surface-fluorinated monoclinic ZrO₂(1̄11) (F areal density 18.0 nm⁻²), recoil ejection of ZrF from the surface, outward-normal kick to the whole ZrF group incl. shared ligands, 3 Zr-O, 3 Zr-F and 1 F-Zr bonds to the surface, Zr 2.30 Å below the highest atom, 1.33 nm² cell, 0 K; DFT (r2SCAN) (remark: not checked against measurements); frozen-atom removal energy (to take neutral ZrF far away with every atom frozen) 18.63 eV
initially clean monoclinic HfO₂(1̄11) with 0.8 S per nm² substituted for O, recoil ejection of Hf from the surface, 0 K, 1.31 nm² cell, Hf kicked outward along the normal, 5 Hf-O and 1 Hf-S bonds to the surface, 1.13 Å below the topmost atom; RPBE on r2SCAN geometries (remark: not checked against measurements); frozen-atom removal energy (to take neutral Hf far away with every atom frozen) 21.27 eV
(100)-oriented TiN with 2.8 × 10¹⁴ chlorine atoms/cm² added to its bare surface, recoil ejection of TiCl from the surface, TiCl recoiling as a unit along the outward normal, bound to the surface by 5 Ti–N bonds, its Ti initially 2.31 Å below the uppermost atom, 0.71 nm² supercell at 0 K; PBEsol on r2SCAN geometries (remark: not checked against measurements); frozen-atom removal energy (to take neutral TiCl far away with every atom frozen) 9.25 eV
H/Si₀.₅Ge₀.₅(100)-(2×1) (1 H per dimer atom) + HCl (2.4 nm⁻²), recoil ejection of Cl from the surface, outermost Cl atom with 1 Cl-Si bond to the surface, recoil along the outward surface normal, 1.22 nm² cell, 0 K; RPBE on r2SCAN geometries (remark: not checked against measurements); frozen-atom removal energy (to take neutral Cl far away with every atom frozen) 4.14 eV
surface obtained by adding 3.6 H atoms per nm² to bare Al(111), recoil ejection of AlH from the surface, entire AlH fragment knocked perpendicularly away from the surface, initially held by 6 Al–Al bonds with its Al atom 1.61 Å lower than the highest atom, lateral cell area 0.83 nm², 0 K; DFT (r2SCAN) (remark: this method missed its lab check on differences between elements' cohesive energies); frozen-atom removal energy (to take neutral AlH far away with every atom frozen) 3.17 eV
initially clean asymmetric-dimer Si(100)-p(2×2) with HCl added to a coverage of 1.7 × 10¹⁴ cm⁻², recoil ejection of SiCl from the surface, entire SiCl fragment knocked perpendicularly away from the surface, initially held by 3 Si–Si bonds with its Si atom 1.94 Å lower than the highest atom, lateral cell area 1.18 nm², 0 K; DFT (r2SCAN) (remark: this method missed its lab check on differences between elements' cohesive energies); frozen-atom removal energy (to take neutral SiCl far away with every atom frozen) 6.15 eV
initially bare amorphous InGaZnO4, then modified (added HBr: 3.4 per nm²), recoil ejection of Br from the surface, kick along the outward normal to the Br atom, which has 1 Br-In bond to the surface and is outermost, 1.16 nm² cell at 0 K; r2SCAN+rVV10 on r2SCAN geometries (remark: not checked against measurements; a learned potential made the glass); frozen-atom removal energy (to take neutral Br far away with every atom frozen) 3.90 eV
initially clean asymmetric-dimer Ge(100)-p(2×2) with HBr added to a coverage of 0.8 × 10¹⁴ cm⁻², recoil ejection of GeBr from the surface, entire GeBr fragment knocked perpendicularly away from the surface, initially held by 3 Ge–Ge bonds with its Ge atom 2.23 Å lower than the highest atom, lateral cell area 1.28 nm², 0 K; PBEsol on r2SCAN geometries (remark: the same calculation in r2SCAN missed its lab check on differences between elements' cohesive energies); frozen-atom removal energy (to take neutral GeBr far away with every atom frozen) 4.89 eV
Mo(110), with half a layer of O in threefold hollows (2×1), then modified (added Cl: 3.6 per nm²), recoil ejection of Cl from the surface, chlorine at the very top of the slab, attached through 3 Cl–Mo bonds, recoiling perpendicularly outward, 0 K, 1.12 nm² cell; DFT (r2SCAN) (remark: this method missed its lab check on differences between elements' cohesive energies); frozen-atom removal energy (to take neutral Cl far away with every atom frozen) 4.07 eV
pristine InAs(110), recoil ejection of In from the surface, PKA: In with 3 In–As bonds to the surface, depth from topmost atom: 0.72 Å, direction: outward normal, cell: 1.57 nm², temperature: 0 K; r2SCAN+rVV10 on r2SCAN geometries (remark: not checked against measurements); frozen-atom removal energy (to take neutral In far away with every atom frozen) 5.73 eV
initially bare α-Al2O3(0001), then modified (O replaced by 2 Cl: 2.9 per nm²), recoil ejection of Cl from the surface, kick along the outward normal to the Cl atom, which has 2 Cl-Al bonds to the surface and lies 0.24 Å below the highest atom, 1.37 nm² cell at 0 K; HSE06 on r2SCAN geometries (remark: not checked against measurements); frozen-atom removal energy (to take neutral Cl far away with every atom frozen) 5.61 eV
hydroxylated MgO(111), with 13.1 bridging OH per nm², recoil ejection of H from the surface, outermost H atom with 1 H-O bond to the surface, recoil along the outward surface normal, 0.91 nm² cell, 0 K; r2SCAN+rVV10 on r2SCAN geometries (remark: not checked against measurements); frozen-atom removal energy (to take neutral H far away with every atom frozen) 5.37 eV
a-Si₂N₂O (NH₂: 1.7 nm⁻², OH: 3.4 nm⁻², NH: 3.4 nm⁻²), recoil ejection of O from the surface, PKA: O with 2 O–Si bonds to the surface, depth from topmost atom: 2.79 Å, direction: outward normal, cell: 1.18 nm², temperature: 0 K; RPBE on r2SCAN geometries (remark: not checked against measurements; a learned potential made the glass); frozen-atom removal energy (to take neutral O far away with every atom frozen) 8.81 eV
surface obtained by adding 7.1 Cl atoms per nm² to bare W(110), recoil ejection of WCl2 from the surface, kick along the outward normal to the group WCl2 as a whole with ligands that it shared with its neighbours, which has 10 W-W and 4 Cl-W bonds to the surface and whose W lies 1.93 Å below the highest atom, 0.85 nm² cell at 0 K; r2SCAN+rVV10 on r2SCAN geometries (remark: the same calculation in r2SCAN missed its lab check on differences between elements' cohesive energies); frozen-atom removal energy (to take neutral WCl2 far away with every atom frozen) 13.15 eV
clean (110) face of rutile TiO₂, recoil ejection of Ti from the surface, PKA: Ti with 5 Ti–O bonds to the surface, depth from topmost atom: 1.44 Å, direction: outward normal, cell: 1.15 nm², temperature: 0 K; PBEsol on r2SCAN geometries (remark: not checked against measurements; the free atom's calculated spin isn't the real one's); frozen-atom removal energy (to take neutral Ti far away with every atom frozen) 21.26 eV
β-Si₃N₄(0001) with 6.0 Cl per nm² and 6.0 NH per nm², recoil ejection of SiCl from the surface, SiCl recoiling as a unit along the outward normal, bound to the surface by 3 Si–N bonds, its Si initially 1.80 Å below the uppermost atom, 1.50 nm² supercell at 0 K; r2SCAN+rVV10 on r2SCAN geometries (remark: not checked against measurements); frozen-atom removal energy (to take neutral SiCl far away with every atom frozen) 13.00 eV
surface obtained by adding 1.4 H atoms per nm² to bare Cu(110), recoil ejection of CuH from the surface, kick along the outward normal to the group CuH as a whole with ligands that it shared with its neighbours, which has 7 Cu-Cu and 2 H-Cu bonds to the surface and whose Cu lies 0.51 Å below the highest atom, 0.72 nm² cell at 0 K; r2SCAN+rVV10 on r2SCAN geometries (remark: the same calculation in r2SCAN missed its lab check on differences between elements' cohesive energies); frozen-atom removal energy (to take neutral CuH far away with every atom frozen) 4.57 eV
GaAs(100)-(2×2), ending in As-S pairs, recoil ejection of Ga from the surface, 0 K, 1.28 nm² cell, Ga kicked outward along the normal, 3 Ga-As and 1 Ga-S bonds to the surface, 1.50 Å below the topmost atom; HSE06 on r2SCAN geometries (remark: not checked against measurements); frozen-atom removal energy (to take neutral Ga far away with every atom frozen) 6.62 eV